Calculated properties

AlCuMg in Cmcm | r2SCAN meta-GGA | absorption of a small sphere in water (400 to 700 nm) 10 μm²/μm³ | absorption of a small sphere in water (700 to 1350 nm) 4.0 μm²/μm³
C4IrSc3 in C2/m | r2SCAN meta-GGA | absorption of a small sphere in water (400 to 700 nm) 12 μm²/μm³ | absorption of a small sphere in water (700 to 1350 nm) 5.3 μm²/μm³
Ca4InO5 in I4/m | r2SCAN meta-GGA | absorption of a small sphere in water (400 to 700 nm) 1.1 μm²/μm³ | absorption of a small sphere in water (700 to 1350 nm) 15 μm²/μm³
Al2BaMgSi in Imm2 | r2SCAN meta-GGA | absorption of a small sphere in water (400 to 700 nm) 11 μm²/μm³ | absorption of a small sphere in water (700 to 1350 nm) 5.3 μm²/μm³
SiZnZr4 in P4/mcc | r2SCAN meta-GGA | absorption of a small sphere in water (400 to 700 nm) 17 μm²/μm³ | absorption of a small sphere in water (700 to 1350 nm) 5.0 μm²/μm³
Y3Pd2AgIn3 in P-62m | r2SCAN meta-GGA | absorption of a small sphere in water (400 to 700 nm) 17 μm²/μm³ | absorption of a small sphere in water (700 to 1350 nm) 4.6 μm²/μm³
ZnInSnSe4 in Imma | r²SCAN+rVV10 | absorption of a small sphere in water (400 to 700 nm) 5.2 μm²/μm³ | absorption of a small sphere in water (700 to 1350 nm) 3.3 μm²/μm³
SrCu2GaAl in Imm2 | r2SCAN meta-GGA | absorption of a small sphere in water (400 to 700 nm) 22 μm²/μm³ | absorption of a small sphere in water (700 to 1350 nm) 4.9 μm²/μm³
B6Nb2Ti3 in Cmmm | r2SCAN meta-GGA | absorption of a small sphere in water (400 to 700 nm) 12 μm²/μm³ | absorption of a small sphere in water (700 to 1350 nm) 5.2 μm²/μm³
Ga8La3 in Immm | r2SCAN meta-GGA | absorption of a small sphere in water (400 to 700 nm) 13 μm²/μm³ | absorption of a small sphere in water (700 to 1350 nm) 4.1 μm²/μm³
AgAl3Sr2 in Cm | r2SCAN meta-GGA | absorption of a small sphere in water (400 to 700 nm) 17 μm²/μm³ | absorption of a small sphere in water (700 to 1350 nm) 5.5 μm²/μm³
dhcp Y | r2SCAN meta-GGA | absorption of a small sphere in water (400 to 700 nm) 21 μm²/μm³ | absorption of a small sphere in water (700 to 1350 nm) 6.3 μm²/μm³